* hexagonal Nb2ZnC [P63/mmc]: r²SCAN mean Nb Bader volume 14.1 Å³, mean Zn Bader volume 18.8 Å³, mean C Bader volume 11.2 Å³
* cubic Sr2AgIn [Fm-3m]: r²SCAN mean Sr Bader volume 21.8 Å³, mean Ag Bader volume 38.1 Å³, mean In Bader volume 45.4 Å³
* rhombohedral KNdTe2 [R-3m]: r2SCAN+rVV10 mean K Bader volume 22.3 Å³, mean Nd Bader volume 21.6 Å³, mean Te Bader volume 51.8 Å³
* rhombohedral Ca2Pd15Ag2 [R-3m]: r²SCAN mean Ca Bader volume 13.8 Å³, mean Pd Bader volume 17.5 Å³, mean Ag Bader volume 16.9 Å³
* tetragonal Sc2CuSb4 [P-4m2]: r²SCAN mean Sc Bader volume 12.5 Å³, mean Cu Bader volume 15.8 Å³, mean Sb Bader volume 30.3 Å³
* orthorhombic Cs3RbCl4 [Cmmm]: r2SCAN+rVV10 mean Cs Bader volume 39.6 Å³, mean Rb Bader volume 30.0 Å³, mean Cl Bader volume 39.8 Å³
* tetragonal MgHf3Mn2 [P4/mmm]: r²SCAN mean Mg Bader volume 10.6 Å³, mean Hf Bader volume 19.2 Å³, mean Mn Bader volume 19.0 Å³
* Cs2CuSbBr6 [Fm-3m]: r2SCAN+rVV10 mean Cs Bader volume 37.7 Å³, mean Cu Bader volume 12.6 Å³, mean Sb Bader volume 20.6 Å³, mean Br Bader volume 35.2 Å³
* monoclinic CuPd2Cl6 [C2/c]: r2SCAN+U+rVV10 mean Cu Bader volume 12.9 Å³, mean Pd Bader volume 17.6 Å³, mean Cl Bader volume 25.6 Å³
* trigonal BaBe2(AsO4)2 [P-3m1]: r²SCAN mean Ba Bader volume 25.8 Å³, mean Be Bader volume 1.3 Å³, mean As Bader volume 7.8 Å³, mean O Bader volume 16.1 Å³
* triclinic C24H34O2S2 [P-1]: r2SCAN+rVV10 mean C Bader volume 9.1 Å³, mean H Bader volume 6.8 Å³, mean O Bader volume 17.9 Å³, mean S Bader volume 23.6 Å³
* PdP3O9 [P-1]: r²SCAN mean Pd Bader volume 12.2 Å³, mean P Bader volume 2.9 Å³, mean O Bader volume 15.8 Å³
* monoclinic C17H20Br2O [P21]: r2SCAN+rVV10 mean C Bader volume 8.9 Å³, mean H Bader volume 6.7 Å³, mean O Bader volume 18.8 Å³, mean Br Bader volume 36.5 Å³
* monoclinic CsBaAsSe4 [P21/m]: r2SCAN+rVV10 mean Cs Bader volume 39.2 Å³, mean Ba Bader volume 27.5 Å³, mean As Bader volume 17.1 Å³, mean Se Bader volume 37.9 Å³
* monoclinic La3Ag4In2 [C2/m]: r²SCAN mean La Bader volume 24.2 Å³, mean Ag Bader volume 26.1 Å³, mean In Bader volume 27.5 Å³
* orthorhombic FrCuNpSe3 [Cmcm]: r2SCAN+rVV10 mean Fr Bader volume 41.1 Å³, mean Cu Bader volume 14.7 Å³, mean Np Bader volume 19.9 Å³, mean Se Bader volume 33.8 Å³
* MgCrV(PO4)2F2 [P1]: r2SCAN+U mean Mg Bader volume 5.1 Å³, mean Cr Bader volume 7.6 Å³, mean V Bader volume 7.9 Å³, mean P Bader volume 2.8 Å³, mean O Bader volume 15.2 Å³, mean F Bader volume 13.1 Å³
* cubic Cs2LiTbCl6 [Fm-3m]: r2SCAN+rVV10 mean Cs Bader volume 36.3 Å³, mean Li Bader volume 3.7 Å³, mean Tb Bader volume 15.2 Å³, mean Cl Bader volume 31.6 Å³
* orthorhombic LaCr2CmO6 [Pmc21]: r2SCAN+U mean La Bader volume 17.1 Å³, mean Cr Bader volume 7.4 Å³, Bader basin volume averaged over Cm sites 16.2 Å³, mean O Bader volume 11.4 Å³
* La4CoNi [P21/m]: r²SCAN mean La Bader volume 32.2 Å³, mean Co Bader volume 22.2 Å³, mean Ni Bader volume 24.0 Å³
* monoclinic Li2SrSnBr6 [C2/c]: r2SCAN+rVV10 mean Li Bader volume 3.9 Å³, mean Sr Bader volume 19.5 Å³, mean Sn Bader volume 24.3 Å³, mean Br Bader volume 43.3 Å³
* triclinic Pd2Al13 [P-1]: r²SCAN mean Pd Bader volume 24.0 Å³, mean Al Bader volume 14.2 Å³
* AuI3 [P-1]: r2SCAN+rVV10 mean Au Bader volume 23.1 Å³, mean I Bader volume 42.3 Å³
* rhombohedral Sr3Pt7Al2 [R-3m]: r²SCAN mean Sr Bader volume 17.3 Å³, mean Pt Bader volume 23.9 Å³, mean Al Bader volume 5.6 Å³
* monoclinic RbNb2PSe10 [Pc]: r2SCAN+rVV10 mean Rb Bader volume 29.9 Å³, mean Nb Bader volume 13.3 Å³, mean P Bader volume 14.5 Å³, mean Se Bader volume 30.4 Å³
* triclinic Ca4SiN4 [P-1]: r²SCAN mean Ca Bader volume 12.9 Å³, mean Si Bader volume 3.7 Å³, mean N Bader volume 18.8 Å³
* monoclinic C6H10GdN3O11P2 [C2/c]: r2SCAN+rVV10 mean Gd Bader volume 13.9 Å³, mean C Bader volume 7.7 Å³, mean P Bader volume 3.5 Å³, mean O Bader volume 16.4 Å³, mean N Bader volume 9.1 Å³, mean H Bader volume 5.0 Å³
* orthorhombic Ba5Ta2O10 [Cmc21]: r²SCAN mean Ba Bader volume 24.2 Å³, mean Ta Bader volume 9.0 Å³, mean O Bader volume 15.3 Å³
* hexagonal Sc4GeSiN2 [P-6m2]: r²SCAN mean Sc Bader volume 10.2 Å³, mean Ge Bader volume 26.0 Å³, mean Si Bader volume 25.7 Å³, mean N Bader volume 14.5 Å³
* monoclinic CsAgAcBr5 [C2/c]: r2SCAN+rVV10 mean Cs Bader volume 40.1 Å³, mean Ag Bader volume 25.3 Å³, mean Ac Bader volume 25.7 Å³, mean Br Bader volume 43.6 Å³
* rhombohedral K3Ce3GeS8 [R-3m]: r2SCAN+rVV10 mean K Bader volume 21.7 Å³, mean Ce Bader volume 19.2 Å³, mean Ge Bader volume 17.2 Å³, mean S Bader volume 33.8 Å³
* tetragonal Pt7SnSb2 [I4/mmm]: r²SCAN mean Pt Bader volume 19.2 Å³, mean Sn Bader volume 13.6 Å³, mean Sb Bader volume 16.8 Å³